Calculated properties

| compound | space group | case | theory | remark | result |
|---|---|---|---|---|---|
| brownmillerite Sr2In2O5(011) slab | - | - | r2SCAN | - | γ_surf 1.2 J/m2 |
| intermetallic Er2RuZn3 | No. 166 | - | r2SCAN | - | heat of formation -0.5 eV/atom |
| magnesium cadmium oxide (Mg2CdO3) | No. 71 | - | DD-RSH-CAM with spin-orbit coupling | - | theoretical energy by which the lowest direct gap exceeds the band gap with the DD-RSH-CAM functional 0.84 eV |
| barium nickel tantalate (Ba3NiTa2O9) | No. 164 | - | r2SCAN+U | - | heat of formation -3.1 eV/atom |
| CdGaSbS | Pca21 | - | HSE06+D3 | - | total magnetic moment per atom 0.0 Bohr magnetons per atom |
| Ag2AlBSe4(110) slab | No. 82 | - | r2SCAN | - | γ_surf 0.5 J/m2 |
| lithium cadmium titanium oxide (Li2CdTiO4) | No. 121 | - | HSE06 | - | theoretical direct band gap 5.34 eV |
| sodium tin antimonide (Na3SnSb3) | No. 8 | - | RPBE | −0.63 eV on another face | RPBE adsorption energy of OH -0.90 eV |
| cesium hexafluoroscandate (Cs3ScF6) | No. 128 | - | r2SCAN | - | heat of formation -3.6 eV/atom |
| dinickel boride (Ni2B) | No. 140 | face: (0 0 1), rich: Ni | r2SCAN | - | E_surf of the energetically preferred (001) termination in the Ni-rich limit 2.51 J/m2 |
| V64RhAl31C32 | P-6m2 | - | r2SCAN | - | ρ 5.03 g/cm3; formation energy with respect to competing phases 10 meV/atom; cohesive energy per atom 5.74 eV/atom; density of states at the Fermi level 0.61 per eV per atom |
| intermetallic Mn2Fe3Ga3 | No. 47 | - | r2SCAN | - | degree of elongation of the equilibrium particle shape 1.08; ECS flatness 1.18; weighted surface energy of the Wulff shape 1.52 J/m2; E_f of a 5 nm nanoparticle 0.026 eV/atom; particle sphericity from the Wulff construction 0.92 |
| iron gallium oxide (FeGaO4) | No. 14 | - | r2SCAN | - | heat of formation -1.5 eV/atom |
| AgGa2AsSe2 | I-4m2 | - | r2SCAN+rVV10 | - | cell volume per atom 24 Å3/atom |
| Ti2ON2 | No. 1 | - | r2SCAN | - | cell volume per atom 10 Å3/atom |
| scandium bismuth telluride (Sc2BiTe) | No. 57 | (211) slab | r2SCAN+rVV10 | - | work function Φ 2.9 eV |
| LiInGeO4 | No. 62 | - | r2SCAN | - | O vacancy formation energy E_vac at the surface 3.09 eV |
| LN-type zinc metastannate | - | - | r2SCAN | - | ρ 6.86 g/cm3; formation energy with respect to competing phases 32 meV/atom; cohesive energy per atom 4.39 eV/atom |
| intermetallic ThGa2 | No. 141 | - | r2SCAN | - | ρ 9.27 g/cm3; formation energy with respect to competing phases -102 meV/atom; cohesive energy per atom 4.61 eV/atom; density of states at the Fermi level 0.13 per eV per atom |
| scandium sulfide (Sc5S3) | No. 62 | (103) slab | r2SCAN | - | γ_surf 1.0 J/m2 |
| uranium tin telluride (USnTe4) | No. 10 | - | r2SCAN+rVV10 | - | total magnetic moment per atom 0.0 Bohr magnetons per atom |
| Mg8Hg8Zn16TeSe31 | Cm | - | HSEsol | - | cell volume per atom 25 Å3/atom |
| Ti16C5N3 | No. 8 | - | r2SCAN | 65% if the elements aren't told apart | fraction of the Wulff shape covered by the predominant {hkl} family 22 % |
| orthorhombic zinc tin nitride | No. 33 | - | HSE06 | - | theoretical direct band gap 1.34 eV; theoretical band gap in the presence of spin-orbit coupling 1.34 eV |
| ZnAl2O4 spinel | Fd-3m | - | DD-RSH-CAM with spin-orbit coupling | - | theoretical band gap 7.9 eV |
| intermetallic Ni2Pd | No. 139 | interstitial Li | r2SCAN | with the framework broken | binding energy of a single interstitial Li atom -1.98 eV |
| Rh7Bi4S4 | C2/m | - | r2SCAN+rVV10 | - | bulk modulus B_0 129 GPa |
| strontium vanadium oxide (Sr3V5O12) | No. 230 | - | r2SCAN (on a learned potential's structures, which DFT didn't relax again where its forces were small, with any size correction from that potential's own relaxations) | - | 3D O vacancy migration barrier 1.14 eV |
| intermetallic MnCo2Ga8 | No. 139 | - | r2SCAN | - | weighted surface energy of the Wulff shape 1.18 J/m2; ECS flatness 1; degree of elongation of the equilibrium particle shape 1.091; particle sphericity from the Wulff construction 0.94; E_f of a 5 nm nanoparticle -0.023 eV/atom |
| lithium hafnium nitride (LiHf2N3) | No. 63 | (130) slab | r2SCAN | - | γ_surf 1.4 J/m2 |
| potassium yttrium copper sulfide (KY2CuS4) | No. 63 | - | r2SCAN+rVV10, without spin-orbit coupling, averaged at 300 K, over all directions | - | avg. m_h* 0.93 m_0 |
| MgSb2Te4 | No. 166 | pair: Mg Sb | a learned potential | - | lowest two-atom swap energy from a machine-learned potential (MLIP-relaxed cells, no DFT relaxation) -0.07 eV; energy above the parent crystal of the most favorable other chemical ordering, from a machine-learning interatomic potential in cells optimized by it and not by DFT (smallest cells, or any if clearly below the parent) -6 meV/atom |